DFT results

compound	system	method	remark	result
gaseous MoO2Cl2(AsH3)	name: (arsine)dichlorodioxomolybdenum	ωB97M-V without VV10//ωB97X-D3(BJ)	-	μ 3.81 D
the gas-phase dissociation TeO2Br → TeO2 + Br	-	r²SCAN-D4//ωB97X-D3(BJ)	not checked against measurements	dissociation energy at 0 K 1.07 eV